compound & space group & case & functional & calculated band gap [eV] \\
\hline
(110) Ba₂Cd surface & I4/mmm & 8.9 Å thick film & HSE06 & 0.0 \\